Formula  Symmetry  Case  Method  Remark  Result
Cd16Be7RhO24  P1  -  r²SCAN  -  K0 125 GPa
Fe3Pt7  C2/m  -  r²SCAN  -  formation energy from the elements -0.27 eV atom⁻¹
Zr2Sb  I4/mmm  -  r2SCAN+rVV10  -  γ (most stable face and termination) 1.30 J/m2; work function of the most stable termination of the lowest-energy surface 4.32 eV
B20 CoSi  -  -  r2SCAN+rVV10  -  net magnetization 0.00 μ_B/atom
Li2NiO2  P-3m1  ion: Li, by: vacancy, directions: 1  a search for hops corrected in HSE06 (with a learned potential, which alone relaxed some or all structures)  -  Em(V_Li) along the lowest-barrier path (HSE06) 0.33 eV
YCu6O8  Fm-3m  -  r²SCAN  -  cell volume per atom 13.1 Å^3/atom
ScPdGa  Pnma  -  GGA-PBEsol  -  cell volume per atom 16.9 Å^3/atom
PdZrF6  R-3  -  r2SCAN+rVV10  -  K0 26 GPa
MgCd3O4  P-43m  -  HSE06 with spin-orbit coupling where it matters, at 300 K  -  conduction-band DOS effective mass from HSE06 0.24 m_0
Li2Zn2TeO6  C2/m  -  r²SCAN  -  ρ_calc 5.27 g/cm^3; energy above the lowest-energy combination of other phases 51 meV per atom; cohesive energy of the solid 3.95 eV atom⁻¹
Ge2SiO6  Ibam  -  r²SCAN  with most of the surface rearranged  Wulff shape elongation 1.02; flatness of the Wulff polyhedron 1.093; percentage area of the main crystallographic form in the equilibrium habit 54 %; mean specific surface energy of the Wulff polyhedron 1.03 J/m2; formation energy at a particle size of 5 nm -2.011 eV atom⁻¹; ECS sphericity 0.88
Y2NiS  Cmcm  neutral S monovacancy  r²SCAN  -  change in net magnetic moment per vacancy 0.00 μ_B
LaMoO4  C2/c  -  r2SCAN+U  -  shear modulus 55 GPa; Young's modulus 144 GPa
NaCo2In9  P6/mmm  -  r2SCAN+rVV10  -  Wulff shape elongation 1; flatness of the Wulff polyhedron 1.07; percentage area of the main crystallographic form in the equilibrium habit 42 %; mean specific surface energy of the Wulff polyhedron 0.87 J/m2; formation energy at a particle size of 5 nm 0.093 eV atom⁻¹; ECS sphericity 0.97
LaScGe  I4/mmm  -  GGA-PBEsol  -  formation energy from the elements -0.74 eV atom⁻¹
L10 NiPt  -  -  r²SCAN  -  cell volume per atom 13.1 Å^3/atom